Calculated properties

compound & space group & case & functional & slip vector length [Å] \\
\hline
cubic Ni3Si & Pm-3m, no. 221 & glide on (111) with slip vector 1/6[11-2], between atomic planes 2.00 Å apart & r2SCAN & 1.414 \\
hexagonal Zr & P6_3/mmc, no. 194 & glide on (10-10) with slip vector 1/3[-12-10], under 2% tensile biaxial strain in the plane & r2SCAN & 3.310 \\
cubic BN & F-43m, no. 216 & glide on (111) with slip vector 1/6[11-2], in the glide set, under 2% compressive biaxial strain in the plane & r2SCAN & 1.444 \\
cubic AlRu & Pm-3m, no. 221 & glide on (110) with slip vector 1/2[1-11], under 3% tensile strain along the plane's normal, counting the work against that constant stress & r2SCAN & 2.584 \\
AlN & P63mc & slip by 1/3[1-100] on (0001), in the glide set, with 10×10²⁰ free electrons per cm³ & r2SCAN & 1.794 \\
C & Fd-3m & slip by 1/2[1-10] on (111), in the shuffle set & r2SCAN & 2.517 \\
cubic AlNi & Pm-3m, no. 221 & glide on (110) with slip vector 1/2[1-11], under 3% tensile strain along the plane's normal, counting the work against that constant stress & r2SCAN & 2.480 \\
hexagonal SiC & P6_3mc, no. 186 & glide on (0001) with slip vector 1/3[2-1-10], 4H polytype, in the shuffle set, under 2% tensile biaxial strain in the plane & r2SCAN & 3.139 \\
hexagonal ZnO & P6_3mc, no. 186 & glide on (10-10) with slip vector 1/3[-12-10], between atomic planes 1.87 Å apart, with 10×10²⁰ free electrons per cm³ & r2SCAN & 3.236 \\
hexagonal Ti & P6_3/mmc, no. 194 & glide on (0001) with slip vector 1/3[1-100], under 3% compressive strain along the plane's normal, counting the work against that constant stress & r2SCAN & 1.695 \\
cubic CoSi2 & Fm-3m, no. 225 & glide by [100] on the (001) slip plane, between atomic planes 1.33 Å apart & r2SCAN & 5.316 \\
hexagonal Ru & P6_3/mmc, no. 194 & glide on (0001) with slip vector 1/3[1-100], under 2% compressive biaxial strain in the plane & r2SCAN & 1.530 \\
hexagonal BeO & P6_3mc, no. 186 & glide on (0001) with slip vector 1/3[2-1-10], in the shuffle set & r2SCAN & 2.691 \\